Compound  Space group  Functional  Remark  Highest zone-center phonon frequency [cm-1]
CaFI  No. 129  r2SCAN  without LO-TO splitting  340